LDA gives a neutral Hg-on-Se antisite in Cd3HgS3Se [Amm2] (32-atom cell, from the pure elements) (remark: doubtful: it includes the strain energy of another functional's geometry) an energy of formation of 3.17 eV. HSE predicts that a neutral boron interstitial in rhombohedral Sc<sub>2</sub>Co<sub>3</sub>Al [No. 166] (supercell size: 24 atoms, reference: pure elements) (remark: doubtful: it includes the strain energy of another functional's geometry) has an energy of formation of -0.57 eV.